Computed values

## YbAl3, (311) film, about 8 Å thick, with Pb for the outermost Al
HSE06 results
density of states N(E) averaged over approximately E_F ± 0.2 eV: 0.467 states/eV per atom

## CeCu2Si2 (I4/mmm), (100) surface, 4.0 Å film
PBEsol results
density of states N(E) averaged over approximately E_F ± 0.2 eV: 3.015 states/eV per atom

## SnGeSe3 (P-31m), sheet, 1 layer
LDA results
density of states N(E) averaged over approximately E_F ± 0.2 eV: 0.533 states/eV per atom

## SnPd2Se3 (P-3m1, No. 164), (0001) face, 5.0 Å thick film
HISS results
density of states N(E) averaged over approximately E_F ± 0.2 eV: 0.597 states/eV per atom

## InPu (P4/mmm, No. 123)
TASK results
density of states N(E) averaged over approximately E_F ± 0.2 eV: 1.775 states/eV per atom
Fermi-surface average of v_F: 2.294 10⁵ m/s
electron spin polarization in an energy window around E_F: 73.46 %
highest spin magnetic moment among all atomic sites: 5.827 Bohr magnetons

## Sn5Mg (P-62m, No. 189), (10-10) face, 14.8 Å thick film
BEEF-vdW results
remark: doubtful
density of states N(E) averaged over approximately E_F ± 0.2 eV: 0.467 states/eV per atom

## InY5Te4 (I4/m, No. 87)
HISS results
density of states N(E) averaged over approximately E_F ± 0.2 eV: 0.323 states/eV per atom

## Zr2HfN (R-3m, No. 166), (11-20) face, 4.8 Å thick film
HLE17 results
density of states N(E) averaged over approximately E_F ± 0.2 eV: 1.117 states/eV per atom

## SnAu2 (I4/mmm, No. 139), (110) face, 13.1 Å thick film
LDA results
remark: doubtful
density of states N(E) averaged over approximately E_F ± 0.2 eV: 0.352 states/eV per atom

## Hf3Zn2 (P4/mmm), (110) surface, 6.8 Å film
WC results
density of states N(E) averaged over approximately E_F ± 0.2 eV: 1.003 states/eV per atom

## AlAg2Y (Fm-3m, No. 225)
r²SCAN+rVV10 results
density of states N(E) averaged over approximately E_F ± 0.2 eV: 0.336 states/eV per atom
Fermi-surface average of v_F: 7.152 10⁵ m/s

## HfPdSi (P21/m), (010) surface, 7.8 Å film
rev-vdW-DF2 results
density of states N(E) averaged over approximately E_F ± 0.2 eV: 0.539 states/eV per atom

## Pt2Sn3 (R-3c), (10-11) surface, 8.3 Å film
HSE06 results
remark: doubtful
density of states N(E) averaged over approximately E_F ± 0.2 eV: 0.394 states/eV per atom

## NbTi2 (I4/mmm, No. 139), (001) face, 4.4 Å thick film
r2SCAN results
density of states N(E) averaged over approximately E_F ± 0.2 eV: 1.953 states/eV per atom

## Mg5In4Al (P4/mmm), (110) surface, 6.8 Å film
LDA results
density of states N(E) averaged over approximately E_F ± 0.2 eV: 0.484 states/eV per atom

## Pt2Te (P63/mmc, No. 194)
PBEsol results
density of states N(E) averaged over approximately E_F ± 0.2 eV: 0.468 states/eV per atom

## ruthenium trioxide (P6322, No. 182), (11-20) face, 9.4 Å thick film
HSE06 results
density of states N(E) averaged over approximately E_F ± 0.2 eV: 0.293 states/eV per atom

## Ir3Y2LaMg3 (Amm2, No. 38), (010) face, 12.5 Å thick film
PBEsol results
density of states N(E) averaged over approximately E_F ± 0.2 eV: 0.465 states/eV per atom

## GaPdO2 (R-3m, No. 166)
PBEsol results
density of states N(E) averaged over approximately E_F ± 0.2 eV: 0.121 states/eV per atom

## NbTaHf (P3m1, No. 156), (11-20) face, 7.0 Å thick film
HSE06 results
density of states N(E) averaged over approximately E_F ± 0.2 eV: 0.969 states/eV per atom

## Y3GeTe2 (P-3m1, No. 164)
HSE06 results
density of states N(E) averaged over approximately E_F ± 0.2 eV: 0.285 states/eV per atom

## chromium monosilicide (P4/nmm, No. 129)
HISS results
density of states N(E) averaged over approximately E_F ± 0.2 eV: 0.172 states/eV per atom
Fermi-surface average of v_F: 3.971 10⁵ m/s

## Ni3Fe2Mn (C2/m, No. 12), (100) face, 11.1 Å thick film
SOGGA results
density of states N(E) averaged over approximately E_F ± 0.2 eV: 1.205 states/eV per atom
electron spin polarization in an energy window around E_F: -58.09 %
highest spin magnetic moment among all atomic sites: 3.209 Bohr magnetons

## NiRhNb (Amm2, No. 38)
PBEsol results
density of states N(E) averaged over approximately E_F ± 0.2 eV: 0.623 states/eV per atom

## NiCr4V5 (P4/mmm, No. 123)
LDA results
density of states N(E) averaged over approximately E_F ± 0.2 eV: 1.055 states/eV per atom

## NiMoTiHf (P4mm, No. 99), (110) face, 6.7 Å thick film
r2SCAN results
density of states N(E) averaged over approximately E_F ± 0.2 eV: 1.036 states/eV per atom

## hcp Ag (P63/mmc), (10-11) surface, 6.6 Å film
SCC-DFTB (tight binding) results
density of states N(E) averaged over approximately E_F ± 0.2 eV: 0.394 states/eV per atom

## Zn2Fe (I4/mmm, No. 139)
r2SCAN results
density of states N(E) averaged over approximately E_F ± 0.2 eV: 0.372 states/eV per atom
Fermi-surface average of v_F: 6.471 10⁵ m/s
electron spin polarization in an energy window around E_F: -31.51 %
highest spin magnetic moment among all atomic sites: 2.797 Bohr magnetons

## Bi3Te2Se2 (C2/m, No. 12), (110) face, 4.2 Å thick film
r2SCAN results
density of states N(E) averaged over approximately E_F ± 0.2 eV: 0.606 states/eV per atom

## Mo5W4Ta (P4/mmm, No. 123), (110) face, 8.9 Å thick film
PBEsol results
remark: doubtful
density of states N(E) averaged over approximately E_F ± 0.2 eV: 0.720 states/eV per atom

## Zr6C3O2 (C2/m, No. 12), (110) face, 4.7 Å thick film
HSE06 results
density of states N(E) averaged over approximately E_F ± 0.2 eV: 0.448 states/eV per atom

## TaMo2S3Se3 (Cm)
r²SCAN+rVV10 results
density of states N(E) averaged over approximately E_F ± 0.2 eV: 0.321 states/eV per atom